Simulation summary

GGA-PBEsol gives ordered Cd₀.₇₅Mg₀.₂₅Se₀.₇₅Te₀.₂₅ in P3m1, #156 (uniaxial [112̄0] strain of +1.5%) an orientationally averaged effective hole mass (harmonic average) of 0.306 m0, an energy relative to the unstrained structure of 0.737 meV/atom and a uniaxial stress σ (positive in tension) of 0.576 GPa.
GGA-PBEsol gives GeSn5N8 in F-43m (remark: doubtful) an orientationally averaged effective hole mass (harmonic average) of 0.750 m0.
GGA-PBEsol predicts that ordered In₀.₈Ga₀.₂P₀.₈As₀.₂ in Cm, #8 ((001)-plane biaxial strain: -2%) has an orientationally averaged effective hole mass (harmonic average) of 0.308 m0, an energy relative to the unstrained structure of 6.536 meV/atom and an average of the two in-plane principal stresses (tension taken as positive) of -2.129 GPa.
r²SCAN predicts that AlGaInP₃ in P6₃mc, #186 has an orientationally averaged effective hole mass (harmonic average) of 0.327 m0, a shear modulus (VRH average) of 44.85 GPa, a Hill Young's modulus EH of 113.4 GPa, an elastic constant C11 of 144.0 GPa and an elastic constant C12 of 53.13 GPa.